Simulation summary

At the hybrid DFT (HSE06) level, CaSb2Te4 (R-3m) shows a theoretical smallest valence-to-conduction band separation at the same k-point of 0.87 eV.
At the DFT (r2SCAN) level, HfAuAl (P-6m2) shows a density of 12.38 g cm⁻³, an energy above the convex hull of competing phases of 30 meV atom⁻¹, an atomisation energy per atom of 5.06 eV/atom and a density of states at the Fermi level of 0.43 per eV per atom.